Computed values

LDA gives antipolar orthorhombic (Pbca) HfO2 with Sc on 6.25% of the cation sites and Ta on 6.25% of the cation sites (stress-free, one quasi-random Hf28Sc2Ta2O64 cell) (remark: not checked against measurements) a min(apc, bpc, cpc) of 4.936 Å, an intermediate axis length of the pseudocubic unit cell of 4.992 Å and a pseudocubic long-axis length of 5.166 Å.
LDA gives tetragonal Hf₀.₅Zr₀.₅O₂ in P42/nmc with Sn at 6.25% of the cation sites and uncompensated O vacancies at 3.12% of the O sites (zero stress, one Hf₁₅Zr₁₅Sn₂O₆₂ special quasirandom structure (SQS)) (remark: not checked against measurements) a min(apc, bpc, cpc) of 5.029 Å, an intermediate axis length of the pseudocubic unit cell of 5.032 Å and a pseudocubic long-axis length of 5.118 Å.
r2SCAN predicts that tetragonal (P42/nmc) HfO₂ doped with 6.25 at.% Ti (cation basis) (film constrained in plane to the (111) net of the polar phase, biaxially strained by -3%, own lowest-energy orientation, alloy modeled by one Hf₃₀Ti₂O₆₄ SQS) (remark: not checked against measurements; the tetragonal cell is distorted, and is tetragonal only on average) has a min(apc, bpc, cpc) of 5.074 Å, an intermediate axis length of the pseudocubic unit cell of 5.090 Å and a pseudocubic long-axis length of 5.329 Å.
HSE06 gives Sn-doped monoclinic HfO₂ (P21/c) with 6.25% of cation sites doped and uncompensated O vacancies on 1.56% of O sites (zero stress, one Hf₃₀Sn₂O₆₃ special quasirandom structure (SQS)) (remark: not checked against measurements) a min(apc, bpc, cpc) of 5.118 Å, an intermediate axis length of the pseudocubic unit cell of 5.173 Å and a pseudocubic long-axis length of 5.312 Å.
r2SCAN predicts that Dy-substituted Pbca ZrO₂ (antipolar orthorhombic), Dy/(all cations) = 12.5%, compensating O vacancy site fraction = 3.12% (zero stress, one Zr₂₈Dy₄O₆₂ special quasirandom structure (SQS)) (remark: not checked against measurements) has a min(apc, bpc, cpc) of 5.097 Å, an intermediate axis length of the pseudocubic unit cell of 5.160 Å and a pseudocubic long-axis length of 5.288 Å.
LDA gives antipolar orthorhombic (Pbca) ZrO2 with Sc on 6.25% of the cation sites and Ta on 6.25% of the cation sites (stress-free, one quasi-random Zr28Sc2Ta2O64 cell) (remark: not checked against measurements) a min(apc, bpc, cpc) of 4.970 Å, an intermediate axis length of the pseudocubic unit cell of 5.018 Å and a pseudocubic long-axis length of 5.196 Å.
r2SCAN gives P42/nmc tetragonal HfO₂ containing 6.25% yttrium and 6.25% niobium on the metal sites (film constrained in plane to the (001) net of the polar phase, biaxially strained by 0%, own lowest-energy orientation, alloy modeled by one Hf₂₈Y₂Nb₂O₆₄ SQS) (remark: not checked against measurements; the tetragonal cell is distorted, and is tetragonal only on average) a min(apc, bpc, cpc) of 5.043 Å, an intermediate axis length of the pseudocubic unit cell of 5.086 Å and a pseudocubic long-axis length of 5.257 Å.
LDA gives Zn-substituted Pbca Hf₀.₅Zr₀.₅O₂ (antipolar orthorhombic), Zn/(all cations) = 9.38%, compensating O vacancy site fraction = 4.69% (zero stress, one Zr₁₅Hf₁₄Zn₃O₆₁ special quasirandom structure (SQS)) (remark: not checked against measurements) a min(apc, bpc, cpc) of 4.996 Å, an intermediate axis length of the pseudocubic unit cell of 5.057 Å and a pseudocubic long-axis length of 5.122 Å.